Simulation summary

Compound & Space group & System & Method & Remark & Result & experiment \\
\hline
Ca2 O6 Sn1 Zr1 & No. 87 & - & rigid-ion Morse (force field) & without LO-TO splitting & highest phonon wavenumber at q = 0 (without LO–TO splitting) 929 1/cm & - \\
3C-elemental silver & - & - & DFT-r2SCAN & - & density of states within about 0.2 eV of the Fermi energy 0.258 states/eV per atom; average Fermi velocity 14.72 10⁵ m/s; G$_{Hill}$ 29.42 GPa; Hill-averaged Young's modulus 80.59 GPa; second-order elastic constant C$_{11}$ 123.7 GPa; second-order elastic constant C$_{12}$ 92.62 GPa & shear modulus 28 GPa (approximate), Young's modulus 82.7 GPa (isotropic), C11 119 GPa (single crystal), C12 89.7 GPa (single crystal, 293 K, isothermal) \\
rhombohedral perovskite LaCuO$_{3}$ & - & - & SevenNet-l3i5 (machine-learned potential) & - & formation enthalpy -2.01 eV/atom & - \\
In3GaSe4 & P3m1 & +0.75% uniaxial strain along [1-100] & PET-MAD-S 1.6+D3(BJ) (machine-learned potential) & - & cell volume per atom 28.3 Å³/atom & - \\
ordered Ga$_{0.75}$Al$_{0.25}$As & No. 38 & - & GFN1-xTB (tight binding) & - & relative energy E$_{rel}$ (reference: Pmm2 ordering) 0.295 meV/atom & - \\
I8 Sn1 Ti1 & No. 3 & - & DFT-PBE & doubtful: it includes the strain energy of another functional's geometry & formation enthalpy -0.67 eV/atom & - \\
Al2 Bi1 La1 O6 & No. 125 & - & DFT-r2SCAN & - & crystallographic density D$_{x}$ 7.660 g/cm3; average nearest-neighbor distance ⟨d$_{NN}$⟩ 2.017 Å; lattice constant a 5.330 Å; c 7.599 Å & - \\
ordered SnSe$_{0.25}$Te$_{0.75}$ & No. 123 & -1.5% (001) biaxial strain & PET-OMat-S (machine-learned potential) & - & E$_{strained}$ − E$_{unstrained}$ 5.010 meV/atom; mean in-plane normal stress in the tension-positive convention -1.759 GPa & - \\